{"compound": "F-terminated α-Al2O3(0001) (10.2 F/nm²)", "system": "reaction Al(dmae)* + F* + Hdmae(g) → Al(dmae)2* + HF(g) (dmae = 2-dimethylaminoethoxide) at a top Al atom (originally bonded to 3 F and 3 O), in a rebuilt form of the surface, 1.37 nm² cell", "method": "RPBE//r²SCAN+rVV10", "remark": "not checked against measurements; the surface has many rebuilt forms, and lower ones may exist", "reaction energy ΔE for taking up the ligand [eV]": 1.16}
{"compound": "amorphous-phase ZrF4", "system": "reaction Zr(C2H5)* + F* + C2H6(g) → Zr(C2H5)2* + HF(g) at a top Zr atom (originally bonded to 6 F), 1.39 nm² cell", "method": "RPBE//r²SCAN+rVV10", "remark": "not checked against measurements; one site of one small amorphous model", "reaction energy ΔE for taking up the ligand [eV]": 2.66}
{"compound": "MgF2(110)", "system": "reaction Mg(OCH3)* + F* + CH3OH(g) → Mg(OCH3)2* + HF(g) at a top Mg atom (originally bonded to 5 F), 1.58 nm² cell", "method": "r²SCAN+rVV10", "remark": "not checked against measurements; a state may be metastable", "reaction energy ΔE for taking up the ligand [eV]": 0.70}
{"compound": "(01-12) GaF3 with one additional GaF3 unit", "system": "reaction GaBr2* + F* + SiBr4(g) → GaBr3* + SiFBr3(g) at the added Ga atom (originally bonded to 6 F), 2.01 nm² cell", "method": "ωB97M-V//r²SCAN+rVV10", "remark": "not checked against measurements; a state may be metastable", "reaction energy ΔE for taking up the ligand [eV]": -0.71}
{"compound": "α-AlF3(01-12) at the pentacoordinated surface site", "system": "reaction Al(tfac)2* + F* + Htfac(g) → Al(tfac)3* + HF(g) (tfac = trifluoroacetylacetonate) at a top Al atom (originally bonded to 5 F), 1.92 nm² cell", "method": "rev-vdW-DF2//r²SCAN+rVV10", "remark": "not checked against measurements; a state may be metastable; crowded by its periodic images", "reaction energy ΔE for taking up the ligand [eV]": 1.25}
{"compound": "HfF4(-111)", "system": "reaction Hf* + F* + Si(CH3)3(OCH3)(g) → Hf(OCH3)* + SiF(CH3)3(g) at a top Hf atom (originally bonded to 6 F), 1.78 nm² cell", "method": "RPBE//r²SCAN+rVV10", "remark": "not checked against measurements", "reaction energy ΔE for taking up the ligand [eV]": -0.36}
{"compound": "ZnF2 (110)", "system": "reaction Zn* + F* + Htfac(g) → Zn(tfac)* + HF(g) (tfac = trifluoroacetylacetonate) at a top Zn atom (originally bonded to 5 F), 1.65 nm² cell", "method": "RPBE//r²SCAN+rVV10", "remark": "not checked against measurements", "reaction energy ΔE for taking up the ligand [eV]": 0.53}
{"compound": "CuI(110)", "system": "reaction Cu* + PMe3(g) → Cu(PMe3)* at a top Cu atom (originally bonded to 3 I), 1.52 nm² cell", "method": "ωB97M-V//r²SCAN+rVV10", "remark": "not checked against measurements; includes a rearrangement of the surface", "reaction energy ΔE for taking up the ligand [eV]": -1.22}
{"compound": "fluorinated (-111) surface of monoclinic HfO2 with 18.3 F atoms per nm²", "system": "reaction Hf(acnac)2* + F* + Hacnac(g) → Hf(acnac)3* + HF(g) (acnac = 4-iminopent-2-en-2-olate) at a top Hf atom (originally bonded to 6 F; already out on the surface, 6.3 Å from its lattice site), in a rebuilt form of the surface, 1.31 nm² cell", "method": "rev-vdW-DF2//r²SCAN+rVV10", "remark": "not checked against measurements; crowded by its periodic images; includes a rearrangement of the surface; the surface has many rebuilt forms, and lower ones may exist; the surface is metastable, as it has a lower form", "reaction energy ΔE for taking up the ligand [eV]": 0.59}
{"compound": "chlorinated monoclinic HfO2(-111), with 9.2 Cl per nm²", "system": "reaction Hf(CH3COO)* + Cl* + CH3COOH(g) → Hf(CH3COO)2* + HCl(g) at a top Hf atom (originally bonded to 4 O and 3 Cl), 1.31 nm² cell", "method": "HSE06-D3(BJ)//r²SCAN+rVV10", "remark": "not checked against measurements; includes the strain of a crowded layer; may include a rearrangement of the surface", "reaction energy ΔE for taking up the ligand [eV]": -0.56}
{"compound": "ScF3(100) at its fivefold site", "system": "reaction Sc(OiPr)2* + F* + iPrOH(g) → Sc(OiPr)3* + HF(g) at a top Sc atom (originally bonded to 5 F), 1.62 nm² cell", "method": "HSE06-D3(BJ)//r²SCAN+rVV10", "remark": "not checked against measurements; a state may be metastable; includes a rearrangement of the surface", "reaction energy ΔE for taking up the ligand [eV]": 0.88}
{"compound": "CrF3(01-12) at its fivefold site", "system": "reaction Cr* + F* + Hhfac(g) → Cr(hfac)* + HF(g) at a top Cr atom (originally bonded to 5 F), 1.27 nm² cell", "method": "HSE06-D3(BJ)//r²SCAN+rVV10", "remark": "not checked against measurements", "reaction energy ΔE for taking up the ligand [eV]": -1.24}
{"compound": "(10-14) CoCl2 with one additional CoCl2 unit", "system": "reaction Co(N2H4)* + N2H4(g) → Co(N2H4)2* at the added Co atom (originally bonded to 4 Cl), 1.49 nm² cell", "method": "r²SCAN+rVV10", "remark": "not checked against measurements", "reaction energy ΔE for taking up the ligand [eV]": -1.60}
{"compound": "MnCl2 (10-14)", "system": "reaction Mn(CF3COO)* + Cl* + CF3COOH(g) → Mn(CF3COO)2* + HCl(g) at a top Mn atom (originally bonded to 5 Cl), 1.58 nm² cell", "method": "HSE06-D3(BJ)//r²SCAN+rVV10", "remark": "not checked against measurements", "reaction energy ΔE for taking up the ligand [eV]": 0.28}
{"compound": "GaN(0001), with three F for every four top Ga atoms", "system": "reaction Ga* + F* + H2(g) → GaH* + HF(g) at a top Ga atom (originally bonded to 3 N and 3 F), 1.40 nm² cell", "method": "RPBE//r²SCAN+rVV10", "remark": "not checked against measurements; the polar slab has an unscreened field", "reaction energy ΔE for taking up the ligand [eV]": 0.62}
{"compound": "amorphous-phase HfOF2", "system": "reaction HfH* + F* + SiH4(g) → HfH2* + SiH3F(g) at a top Hf atom (originally bonded to 6 F), 1.39 nm² cell", "method": "RPBE//r²SCAN+rVV10", "remark": "not checked against measurements; one site of one small amorphous model", "reaction energy ΔE for taking up the ligand [eV]": 0.80}
{"compound": "β-ZrF4(100) with one extra ZrF4 unit", "system": "reaction ZrBr3* + F* + SiBr4(g) → ZrBr4* + SiFBr3(g) at the added Zr atom (originally bonded to 6 F), 1.54 nm² cell", "method": "rev-vdW-DF2//r²SCAN+rVV10", "remark": "not checked against measurements; a state may be metastable", "reaction energy ΔE for taking up the ligand [eV]": -0.09}
{"compound": "fluorinated rutile SnO2(110) (9.3 F/nm²)", "system": "reaction Sn(acnac)2* + F* + Hacnac(g) → Sn(acnac)3* + HF(g) (acnac = 4-iminopent-2-en-2-olate) at a top Sn atom (originally bonded to 5 O and 1 F), 1.29 nm² cell", "method": "rev-vdW-DF2//r²SCAN+rVV10", "remark": "not checked against measurements; a state may be metastable; crowded by its periodic images; sensitive to the slab's thickness", "reaction energy ΔE for taking up the ligand [eV]": 0.80}
{"compound": "SnF4(001)", "system": "reaction Sn* + F* + Hacnac(g) → Sn(acnac)* + HF(g) (acnac = 4-iminopent-2-en-2-olate) at a top Sn atom (originally bonded to 6 F), 1.65 nm² cell", "method": "ωB97M-V//r²SCAN+rVV10", "remark": "not checked against measurements", "reaction energy ΔE for taking up the ligand [eV]": -0.87}
{"compound": "δ-ZnCl2 cut to expose its (100) plane", "system": "reaction Zn(tfac)* + Cl* + Htfac(g) → Zn(tfac)2* + HCl(g) (tfac = trifluoroacetylacetonate) at a top Zn atom (originally bonded to 4 Cl), 1.82 nm² cell", "method": "r²SCAN+rVV10", "remark": "not checked against measurements; a state may be metastable", "reaction energy ΔE for taking up the ligand [eV]": 0.45}
{"compound": "fluorinated bixbyite In2O3(111), with 3.4 F per nm²", "system": "reaction In* + F* + Hdmae(g) → In(dmae)* + HF(g) (dmae = 2-dimethylaminoethoxide) at a top In atom (originally bonded to 3 O and 3 F), 1.78 nm² cell", "method": "rev-vdW-DF2//r²SCAN+rVV10", "remark": "not checked against measurements", "reaction energy ΔE for taking up the ligand [eV]": -0.62}
{"compound": "β-PbF2(111)", "system": "reaction Pb(CH3)* + F* + Al(CH3)3(g) → Pb(CH3)2* + AlF(CH3)2(g) at a top Pb atom (originally bonded to 7 F), 1.35 nm² cell", "method": "rev-vdW-DF2//r²SCAN+rVV10", "remark": "not checked against measurements; may include a rearrangement of the surface", "reaction energy ΔE for taking up the ligand [eV]": -0.28}
{"compound": "fluorinated β-Ga2O3 (010) surface with an F coverage of 11.6 nm⁻²", "system": "reaction Ga(NH2)2* + F* + NH3(g) → Ga(NH2)3* + HF(g) at a top Ga atom (originally bonded to 3 F and 2 O), 1.37 nm² cell", "method": "HSE06-D3(BJ)//r²SCAN+rVV10", "remark": "not checked against measurements; a state may be metastable; the surface is metastable, as it has a lower form", "reaction energy ΔE for taking up the ligand [eV]": 0.43}